Computed values

crystal	space group	method	remark	energy of mixing from InAlS2 and InAlSe2 in the Pnma structure [meV/atom]
In4Al4Se7S	Pm	LDA	doubtful: it includes the strain energy of another functional's geometry	-2.096